Simulation summary

Formula & System & Method & Remark & Energetically favored charge state across the whole 4H-SiC bandgap [e] \\
\hline
interstitial C near the interface of nitrided SiO$_2$ on 4H-SiC(11$\bar{2}$0) & 0.1 Å into amorphous SiO$_2$ from interface 2, bonded to 1 H + 1 N + 1 Si at charge +2 and to 1 O + 2 Si at charge -2 & DFT-r2SCAN & one site in one model; shallow levels aren't counted; the defect moves or rebonds away from this site & 0.00 \\